DFT results

crystal	space group	case	method	remark	result
AuCuFe2P2	#99	-	r²SCAN+rVV10	-	cell volume per atom 12.7 Å³ per atom
VMgO2	#141	(100) face	DFT (r2SCAN)	-	E_vac − E_VBM 1.66 eV
ZrWO5	Pbcm	-	r²SCAN+rVV10	-	calculated Eg (direct) 2.27 eV
Ga4CuY	#63	-	DFT (r2SCAN)	-	density ρ 6.86 g/cm^3; decomposition energy (negative if stable) 40 meV per atom; E_coh 3.64 eV atom⁻¹; D(EF) 0.31 per eV per atom
In3Co8Ti3Hf2	#221	-	DFT (r2SCAN)	-	elastic shear modulus 86 GPa; E-modulus 218 GPa
Mg7NiMn6O14	P4mm	-	r²SCAN+U	-	bulk modulus B0 164 GPa
IrCu4O4	#71	-	DFT (r2SCAN)	the magnetic order is undecided	net magnetization 0.11 μ_B/atom
ScZrNi2	Fm-3m	-	DFT-PBEsol	-	net magnetization 0.00 μ_B/atom
IrY2O5	#12	-	DFT (r2SCAN)	-	calculated Eg (direct) 0.39 eV
MnMo2B2	#127	(310) face	r²SCAN+rVV10	-	electron work function 4.39 eV
Nb5N6	#193	-	DFT (r2SCAN)	-	elastic shear modulus 164 GPa; E-modulus 414 GPa
BaTi2Te4	C2/m	(201) surface	DFT (r2SCAN)	-	surface energy γ 0.27 J/m2